Computed values

According to r²SCAN, orthorhombic CrN$_{3}$Sm$_{2}$ (Immm, no. 71) has a density of 7.88 g/cm³, an energy above competing phases of 83 meV/atom and a states at Fermi level of 0.20 per eV per atom.
According to r²SCAN, tetragonal Be$_{36}$C$_{30}$Mg$_{2}$Ta$_{8}$V$_{3}$ (P4/mmm, no. 123) has a density of 6.07 g/cm³, an energy above competing phases of 40 meV/atom, a cohesive energy of 5.99 eV/atom and a states at Fermi level of 0.14 per eV per atom.
According to r²SCAN+rVV10, trigonal HfInTe$_{5}$Y (P$\bar{3}$, no. 147) has a density of 6.08 g/cm³, an energy above competing phases of 53 meV/atom, a cohesive energy of 4.25 eV/atom and a states at Fermi level of 0.18 per eV per atom.
At the r²SCAN level, LuZrMnB6 (P6mm) shows a density of 7.35 g/cm³, an energy above competing phases of 105 meV/atom, a cohesive energy of 6.31 eV/atom and a states at Fermi level of 0.19 per eV per atom.
At the r²SCAN level, antiperovskite AlCLu$_{3}$ shows a density of 8.92 g/cm³, an energy above competing phases of -109 meV/atom, a cohesive energy of 5.42 eV/atom and a states at Fermi level of 0.09 per eV per atom.
According to r²SCAN, BaLaSn2N3 (C2/m) has a density of 5.95 g/cm³, an energy above competing phases of 94 meV/atom and a cohesive energy of 4.49 eV/atom.
At the r²SCAN level, hexagonal InMn$_{6}$Sb (P$\bar{6}$m2, no. 187) shows a density of 6.97 g/cm³, an energy above competing phases of 59 meV/atom, a cohesive energy of 3.06 eV/atom and a states at Fermi level of 0.69 per eV per atom.
According to r²SCAN, Sr2Mg3O5 (C2/m) has a density of 4.25 g/cm³, an energy above competing phases of 123 meV/atom and a cohesive energy of 5.14 eV/atom.
According to r²SCAN, MnCo2As (Cmcm) has a density of 7.78 g/cm³, an energy above competing phases of 44 meV/atom, a cohesive energy of 4.09 eV/atom and a states at Fermi level of 0.59 per eV per atom.
At the r²SCAN level, BaSiBi2 (P-1) shows a density of 6.85 g/cm³, an energy above competing phases of 103 meV/atom, a cohesive energy of 3.32 eV/atom and a states at Fermi level of 0.18 per eV per atom.
At the r²SCAN level, monoclinic GeMo$_{9}$ (C2/m, no. 12) shows a density of 10.04 g/cm³, an energy above competing phases of 47 meV/atom, a cohesive energy of 5.47 eV/atom and a states at Fermi level of 0.45 per eV per atom.
At the r²SCAN level, rhombohedral Co$_{3}$FeMgY (R3m, no. 160) shows a density of 6.52 g/cm³, an energy above competing phases of 91 meV/atom, a cohesive energy of 4.18 eV/atom and a states at Fermi level of 0.65 per eV per atom.
At the r²SCAN+rVV10 level, trigonal Bi$_{2}$SeSi$_{2}$ (P$\bar{3}$, no. 147) shows a density of 6.66 g/cm³, an energy above competing phases of 77 meV/atom, a cohesive energy of 3.57 eV/atom and a states at Fermi level of 0.09 per eV per atom.
According to r²SCAN+U, monoclinic CdCu$_{2}$In$_{2}$MnO$_{6}$ (Pm, no. 6) has a density of 6.09 g/cm³ and an energy above competing phases of 73 meV/atom.
At the r²SCAN level, triclinic MoO$_{7}$Pt$_{2}$ (P$\bar{1}$, no. 2) shows a density of 9.02 g/cm³, an energy above competing phases of 42 meV/atom and a cohesive energy of 4.82 eV/atom.
At the r²SCAN level, monoclinic O$_{4}$Se$_{2}$SrV$_{2}$ (P2$_{1}$, no. 4) shows a density of 4.46 g/cm³, an energy above competing phases of 67 meV/atom, a cohesive energy of 5.30 eV/atom and a states at Fermi level of 0.19 per eV per atom.
According to r²SCAN+U, tetragonal Cu$_{3}$O$_{5}$V (P4/nmm, no. 129) has a density of 4.50 g/cm³, an energy above competing phases of 143 meV/atom and a states at Fermi level of 0.45 per eV per atom.
According to r²SCAN, monoclinic AlCu$_{2}$Ta (Cm, no. 8) has a density of 10.13 g/cm³, an energy above competing phases of 93 meV/atom, a cohesive energy of 4.99 eV/atom and a states at Fermi level of 0.50 per eV per atom.
At the r²SCAN level, YMo2N3 (P63/mcm) shows a density of 8.08 g/cm³, an energy above competing phases of 229 meV/atom, a cohesive energy of 5.79 eV/atom and a states at Fermi level of 0.03 per eV per atom.
At the r²SCAN+rVV10 level, triclinic NbO$_{3}$Sn (P$\bar{1}$, no. 2) shows a density of 5.77 g/cm³, an energy above competing phases of 50 meV/atom, a cohesive energy of 6.08 eV/atom and a states at Fermi level of 0.05 per eV per atom.
At the r²SCAN+U level, orthorhombic Ge$_{2}$O$_{5}$Ti$_{2}$ (Pmm2, no. 25) shows a density of 4.54 g/cm³, an energy above competing phases of 40 meV/atom and a states at Fermi level of 0.02 per eV per atom.
At the r²SCAN level, tetragonal AuF$_{6}$Y (I4/m, no. 87) shows a density of 5.96 g/cm³, an energy above competing phases of 27 meV/atom and a cohesive energy of 4.41 eV/atom.
According to r²SCAN+U, TlFeO(CO3) (P21212) has a density of 6.27 g/cm³.
According to r²SCAN+U, orthorhombic LiO$_{4}$V$_{2}$ (Imma, no. 74) has a density of 4.07 g/cm³ and an energy above competing phases of 22 meV/atom.